DFT results

TM gives a neutral V_Nb center in Co4NbZr (F-43m) (24-atom cell) an electronic density of states near the Fermi level (within about 0.4 eV) of 1.231 states/eV per atom, a spin polarization near the Fermi level of -26.70 %, a total spin magnetic moment of the cell of 13.21 Bohr magnetons and a largest on-site spin moment of 1.305 Bohr magnetons.
r²SCAN+D3(BJ) predicts that an atomically thin sheet of ReMoS3Te (Pm) (3 layers) has a calculated bandgap of 0.00 eV.
optB88-vdW gives Mo4CP (I422) an electronic density of states near the Fermi level (within about 0.4 eV) of 0.696 states/eV per atom.
r²SCAN gives Rh3CaGe2 (P6/mmm) a length of lattice vector a of 5.637 angstrom, a unit-cell edge length c of 3.716 angstrom, a density of 8.023 g cm⁻³, an avg. NN distance rNN of 2.601 angstrom and a mean separation ⟨d⟩ between calcium and its 20 closest neighbors of 3.373 angstrom.
HSE gives the (100) facet of MnMg2Se3 (Imm2) (6.3 Å film) (remark: not the ground state) an ionisation energy of 6.11 eV.
GGA-PBEsol gives CoRh2Mo (I4/mmm) an electronic density of states near the Fermi level (within about 0.4 eV) of 0.980 states/eV per atom, a spin polarization near the Fermi level of -18.49 % and a largest on-site spin moment of 1.310 Bohr magnetons.
HISS gives the (100) surface of AgZn2GaO4 (I-42m) (12.0 Å film) an ionisation energy of 8.29 eV.
mTASK gives an atomically thin sheet of Al2Si2P3Br3 (P31m) (3 layers) (remark: doubtful) an ionisation energy of 6.52 eV.